DFT results

According to PET-OMat-S+D3(BJ) (machine-learned potential), Cd2HgS2Te (space group Imm2) has an E_f of -0.43 eV atom⁻¹. According to PBEsol, TiTaNb₂ intermetallic (space group Pmmm) (remark: without LO-TO splitting) has an ω_max(Γ) of 224 cm^-1. According to HSE06, Li₃Nb₂VCo₃Al₃ (space group Imm2) has a density of 5.772 g/cm3, an average nearest-neighbor distance ⟨dNN⟩ of 2.482 Å, a lattice constant a of 4.120 Å, a b-axis length of 12.35 Å, a unit-cell parameter c of 5.829 Å and an average distance from Nb to its 8 nearest neighbors of 2.548 Å. At the MACE-MPA-0 (machine-learned potential) level, the sodium niobium oxide NaNb₃O₈ (space group C2/c) (remark: without LO-TO splitting) shows an ω_max(Γ) of 852 cm^-1.